First-principles data

At the r²SCAN level, AlRhNbLi (F-43m) (remark: doubtful: the gap is so narrow that the bands may be inverted) shows a hole mass (harmonic mean over directions) of 0.258 m_e.
According to r²SCAN, In2Sc2YN5 (R3m) (+1.5% uniaxial strain along [0001]) has a hole mass (harmonic mean over directions) of 0.434 m_e, an energy relative to the unstrained cell of 2.738 meV/atom and a uniaxial stress, positive in tension of 4.934 GPa.
At the r²SCAN level, Hf2ZrBaO7 (C2) (on the lattice of BaZrTi2O7) (remark: doubtful) shows a hole mass (harmonic mean over directions) of 2.273 m_e.
According to HSE06, Cs3SbO4 (Imm2) (remark: doubtful) has a hole mass (harmonic mean over directions) of 3.977 m_e.
At the vdW-DF level, CdAuKS2 (P2/c) (+0.5% uniaxial strain along [100]) shows a hole mass (harmonic mean over directions) of 0.982 m_e.
At the PBEsol level, Sn2LiCl5 (P1) (+3% biaxial strain in the (001) plane, other dimensions held) shows a hole mass (harmonic mean over directions) of 1.213 m_e, an energy relative to the unstrained cell of 3.255 meV/atom and a mean in-plane stress, positive in tension of 0.688 GPa.
According to r²SCAN, wurtzite ZnTe (P63mc) (+2% uniaxial strain along [11-20], other dimensions held) has a hole mass (harmonic mean over directions) of 0.292 m_e, an energy relative to the unstrained cell of 2.842 meV/atom and a uniaxial stress, positive in tension of 1.655 GPa. As measured, unstrained ZnTe (F-43m) has a hole mass of 0.68 m_e.
According to r²SCAN, Sc3SbIn2F14 (Imm2) has a hole mass (harmonic mean over directions) of 1.479 m_e.
At the r²SCAN level, PbHgMg4Se4Te2 (Cm) (+3% biaxial strain in the (010) plane, other dimensions held) shows a hole mass (harmonic mean over directions) of 0.924 m_e, an energy relative to the unstrained cell of 14.10 meV/atom and a mean in-plane stress, positive in tension of 2.351 GPa.
According to PBEsol, Al4CO4 (Cmc21) (+1.5% uniaxial strain along [001], other dimensions held) (remark: doubtful) has a hole mass (harmonic mean over directions) of 5.887 m_e.
At the PBEsol level, Tl2GeSe3 (P-1) shows a hole mass (harmonic mean over directions) of 0.546 m_e.
According to PBEsol, Ta3N5 (Cmcm) (+1% biaxial strain in the (100) plane, other dimensions held) (remark: doubtful) has a hole mass (harmonic mean over directions) of 0.528 m_e.
According to PBEsol, Zn3Mg2S2Se3 (Imm2) has a hole mass (harmonic mean over directions) of 0.467 m_e.
According to OFR2, ZrLi4S4 (I-42m) has a hole mass (harmonic mean over directions) of 1.588 m_e.
According to LDA, Sn3Hf2S4Se6 (P3m1) (+1.5% biaxial strain in the (0001) plane) has a hole mass (harmonic mean over directions) of 0.273 m_e.
According to HSE06, Nb4NaK3O12 (Im-3m) (remark: doubtful) has a hole mass (harmonic mean over directions) of 1.410 m_e.
At the LDA level, TiSHCl (R3m) (-0.8% biaxial strain in the (0001) plane) shows a hole mass (harmonic mean over directions) of 1.140 m_e, an energy relative to the unstrained cell of 1.559 meV/atom and a mean in-plane stress, positive in tension of -2.159 GPa.
At the HSE06+D3 level, C6H5BrN2 (P-1) (at 2 GPa) (remark: doubtful) shows a hole mass (harmonic mean over directions) of 3.249 m_e.
According to r2SCAN+D4, NaHTe (P4/nmm) has a hole mass (harmonic mean over directions) of 0.863 m_e.
According to r²SCAN, AuAgK2O2 (C2/m) (remark: doubtful) has a hole mass (harmonic mean over directions) of 0.768 m_e.
According to r²SCAN, HgPb3S2Se2 (R3m) has a hole mass (harmonic mean over directions) of 0.703 m_e.
At the HSE06 level, PbGeSi4N8 (I-4) (+1.5% shear strain between [100] and [001]) (remark: doubtful) shows a hole mass (harmonic mean over directions) of 1.408 m_e.
At the SG4 level, Al4ZnAs4Se (R3m) shows a hole mass (harmonic mean over directions) of 0.282 m_e.
According to PBEsol, In4Al2P5As (P3m1) (+0.8% biaxial strain in the (0001) plane) has a hole mass (harmonic mean over directions) of 0.201 m_e, an energy relative to the unstrained cell of 1.412 meV/atom and a mean in-plane stress, positive in tension of 1.162 GPa.
According to rVV10, Si3H12AlN (R3m) has a hole mass (harmonic mean over directions) of 2.205 m_e, an elastic constant C11 of 16.77 GPa, an elastic constant C12 of 8.22 GPa, an elastic constant C13 of 5.71 GPa and an elastic constant C33 of 25.69 GPa.
At the r²SCAN level, InAgTeSe (P1) (P1 order with 58% unlike pairs) shows a hole mass (harmonic mean over directions) of 0.155 m_e and an energy relative to the I212121 order of -0.571 meV/atom.
At the r²SCAN level, K6Na6BiAs3 (Cm) (remark: doubtful) shows a hole mass (harmonic mean over directions) of 0.426 m_e.
According to PBEsol, HgZnCdMgTe4 (Pmm2) (-1% uniaxial strain along [010]) has a hole mass (harmonic mean over directions) of 0.173 m_e, an energy relative to the unstrained cell of 0.479 meV/atom and a uniaxial stress, positive in tension of -0.444 GPa.
According to PBEsol, TaLu2ScO7 (Cmcm) has a hole mass (harmonic mean over directions) of 1.738 m_e.
According to r²SCAN, Ti4Bi2NaLiO12 (Amm2) (remark: doubtful) has a hole mass (harmonic mean over directions) of 1.231 m_e.
According to PBEsol, ZrMgSi2O7 (C2) has a hole mass (harmonic mean over directions) of 2.439 m_e.
According to rVV10, C8H6N2O2Se4 (P-1) (on the lattice of C8H6N2O2S4) has a hole mass (harmonic mean over directions) of 0.297 m_e.